Calculated properties

aluminium nitride (AlN), Mg–Ca complex (Mg_Al–Ca_Al), charge 0, spin 1, about Cs symmetry, nucleus: N with 2 Al at 1.87 Å, 1 Mg at 2.06 Å and 1 Ca at 2.25 Å, 3.77 Å from the atom with the most spin by hybrid DFT (HSE06) (remark: the ground state is unsure) → smallest-magnitude principal value of the ¹⁴N hyperfine tensor -7.38 MHz, ¹⁴N HFC principal value Aii (second largest in magnitude) -7.64 MHz, ¹⁴N HFC tensor principal value of greatest magnitude 44.8 MHz, core-polarization contribution to the ¹⁴N isotropic hyperfine coupling constant -17.3 MHz
h-BN (space group P63/mmc), Be on B's site next to Be on B's site, at the measured lattice, charge -1, spin 1/2, about C2 symmetry, nucleus: N with 3 B at 1.43 to 1.47 Å, 2.44 Å from the atom with the most spin, mean of 2 alike by hybrid DFT (HSE06) → smallest-magnitude principal value of the ¹⁴N hyperfine tensor 1.05 MHz, ¹⁴N HFC principal value Aii (second largest in magnitude) 1.53 MHz, ¹⁴N HFC tensor principal value of greatest magnitude 7.16 MHz, core-polarization contribution to the ¹⁴N isotropic hyperfine coupling constant -1.91 MHz
gallium mononitride (GaN), Fe–As complex (Fe_Ga–As_N), charge 0, spin 5/2, about C3v symmetry, nucleus: N with 3 Ga at 1.94 Å and 1 Fe at 1.95 Å, 1.95 Å from the atom with the most spin, mean of 3 alike by hybrid DFT (HSE06) → smallest-magnitude principal value of the ¹⁴N hyperfine tensor 3.47 MHz, ¹⁴N HFC principal value Aii (second largest in magnitude) 3.58 MHz, ¹⁴N HFC tensor principal value of greatest magnitude 6.21 MHz, core-polarization contribution to the ¹⁴N isotropic hyperfine coupling constant -1.52 MHz
sinoite (disilicon dinitride oxide), F–B complex (F_O–B_Si), charge -1, spin 1/2, about C1 symmetry, nucleus: N with 3 Si at 1.69 to 1.91 Å, 1.91 Å from the atom with the most spin by hybrid DFT (HSE06) (remark: this charge is never the stable one) → smallest-magnitude principal value of the ¹⁴N hyperfine tensor 73.9 MHz, ¹⁴N HFC principal value Aii (second largest in magnitude) 74.4 MHz, ¹⁴N HFC tensor principal value of greatest magnitude 87.5 MHz, core-polarization contribution to the ¹⁴N isotropic hyperfine coupling constant -2.96 MHz
β-trisilicon tetranitride, Si–Mg complex (Si_N–Mg_Si), charge 0, spin 1/2, on the N site with 3 Si at a mean 1.73 Å, about Cs symmetry, nucleus: N with 3 Si at 1.72 to 1.76 Å, 1.76 Å from the atom with the most spin, mean of 2 alike by hybrid DFT (HSE06) → smallest-magnitude principal value of the ¹⁴N hyperfine tensor 15.2 MHz, ¹⁴N HFC principal value Aii (second largest in magnitude) 15.4 MHz, ¹⁴N HFC tensor principal value of greatest magnitude 22.3 MHz, core-polarization contribution to the ¹⁴N isotropic hyperfine coupling constant -1.91 MHz